Simulation summary

formula & space group & system & theory & computed band gap Eg [eV] \\
\hline
cubic Li2CdSi & F-43m, no. 216 & on the lattice of Li2ZnSi & r²SCAN & 0.4 \\